Calculated properties

According to r2SCAN on r2SCAN+rVV10 geometries, reacted HF (split into F (on Hf) and H (on O)) on bare amorphous HfO2 (coverage 0.84 per nm²) (remark: one small patch, and a learned potential made the glass; other products may be lower) has a vacuum level with the adsorbate relative to that of the adsorbate-free surface of -0.03 eV.